{"compound": "keatite (silicon dioxide)", "system": "Ga_{Si} center (site 1 of 2), 1/12 substitution", "method": "SevenNet-l3i5 (machine-learned potential)", "energy of substitution [eV]": 5.23}
{"compound": "VRuRhZn", "space_group": "F-43m, no. 216", "system": "Mo_{V} center, 1/8 substitution", "method": "PET-MAD-S 1.6 (machine-learned potential)", "energy of substitution [eV]": 1.14}
{"compound": "SrAuSi", "space_group": "P-6m2, no. 187", "system": "Cd_{Au} center, 1/8 substitution", "method": "PET-OMat-S (machine-learned potential)", "energy of substitution [eV]": 0.96}
{"compound": "BaSrGeSe₄", "space_group": "P2₁/m, no. 11", "system": "Pb_{Ge} center, 1/4 substitution", "method": "r2SCAN meta-GGA", "energy of substitution [eV]": 1.14}
{"compound": "YNiP₂", "space_group": "I-4m2, no. 119", "system": "Se_{P} center, 1/18 substitution", "method": "r²SCAN+SOC", "remark": "doubtful: it includes the strain energy of another functional's geometry", "energy of substitution [eV]": 0.19}
{"compound": "Cd5SeTe4", "space_group": "I-4m2", "system": "P substituting for Te (site 2 of 2), 1 in 12", "method": "SOGGA", "remark": "doubtful: it includes the strain energy of another functional's geometry", "energy of substitution [eV]": 1.55}
{"compound": "Ga5Al3P3As5", "space_group": "P3m1", "system": "In substituting for Ga (site 1 of 5), 1 in 15", "method": "DFT-LDA", "remark": "doubtful: it includes the strain energy of another functional's geometry", "energy of substitution [eV]": 0.23}
{"compound": "MgTiIrPt", "space_group": "I-4m2, no. 119", "system": "Ni_{Pt} center, 1/8 substitution", "method": "r2SCAN meta-GGA", "energy of substitution [eV]": 1.35}
{"compound": "HfSe", "space_group": "I41md", "system": "Pb substituting for Hf, 1 in 18", "method": "r²SCAN+rVV10", "remark": "doubtful: it includes the strain energy of another functional's geometry", "energy of substitution [eV]": 3.81}
{"compound": "hcp Ag", "space_group": "P63/mmc", "system": "Sn substituting for Ag, 1 in 36", "method": "r²SCAN+rVV10", "remark": "doubtful", "energy of substitution [eV]": -0.29}
{"compound": "Zr₃NbCu₂", "space_group": "P4/mmm, no. 123", "system": "W_{Nb} center, 1/4 substitution", "method": "r2SCAN meta-GGA", "energy of substitution [eV]": 0.08}
{"compound": "CuAl₇", "space_group": "Cm, no. 8", "system": "In_{Al} center (next to 8 Al and 4 Cu), 1/42 substitution", "method": "r²SCAN+SOC", "remark": "doubtful: it includes the strain energy of another functional's geometry", "energy of substitution [eV]": 0.70}
{"compound": "delta-Pd₂Al₃", "system": "As_{Al} center (11-fold site), 1/27 substitution", "method": "r2SCAN meta-GGA", "energy of substitution [eV]": 1.29}
{"compound": "GaAl₃As₃Sb", "space_group": "Amm2, no. 38", "system": "Sn_{Al} center (next to 2 As and 2 Sb), 1/12 substitution", "method": "PET-OMat-S (machine-learned potential)", "energy of substitution [eV]": 0.86}
{"compound": "Be₃ZnTe₄", "space_group": "P-43m, no. 215", "system": "As_{Te} center, 1/32 substitution", "method": "OFR2", "remark": "doubtful: it includes the strain energy of another functional's geometry", "energy of substitution [eV]": 1.17}
{"compound": "Nb₆IrSn", "space_group": "Pm-3, no. 200", "system": "Ga_{Sn} center, 1/4 substitution", "method": "DFT (PBEsol)", "energy of substitution [eV]": -0.46}
{"compound": "Y₂Pt₃NiGe₄", "space_group": "C222, no. 21", "system": "Al_{Ge} center (site 2 of 3), 1/12 substitution", "method": "r2SCAN meta-GGA", "energy of substitution [eV]": -1.16}
{"compound": "Rb₂NbCl₆", "space_group": "Fm-3m, no. 225", "system": "S_{Cl} center, 1/24 substitution", "method": "SevenNet-l3i5 (machine-learned potential)", "energy of substitution [eV]": 0.64}
{"compound": "YSc₂Al", "space_group": "P4/mmm, no. 123", "system": "Hf_{Y} center, 1/8 substitution", "method": "PET-MAD-S 1.6 (machine-learned potential)", "energy of substitution [eV]": 0.14}
{"compound": "Ag₂HgSnS₂Te₂", "space_group": "C2, no. 5", "system": "Bi_{S} center, 1/8 substitution", "method": "MACE-MPA-0 (machine-learned potential)", "energy of substitution [eV]": 0.98}
{"compound": "Ga₂S₂Se", "space_group": "I4₁md, no. 109", "system": "Sn_{Ga} center, 1/12 substitution", "method": "DFT-LDA", "remark": "doubtful: it includes the strain energy of another functional's geometry", "energy of substitution [eV]": 1.88}
{"compound": "BaIr₄Si₄", "space_group": "I4/m, no. 87", "system": "Al_{Si} center, 1/12 substitution", "method": "DFT (PBEsol)", "energy of substitution [eV]": 0.25}
{"compound": "Hf₂VCN₂", "space_group": "P3m1, no. 156", "system": "Zr_{Hf} center (next to 6 N), 1/8 substitution", "method": "BEEF-vdW", "remark": "doubtful: it includes the strain energy of another functional's geometry", "energy of substitution [eV]": 0.14}
{"compound": "zirconium monosulfide", "space_group": "P4/nmm, no. 129", "system": "Lu_{Zr} center, 1/16 substitution", "method": "r2SCAN meta-GGA", "energy of substitution [eV]": -0.69}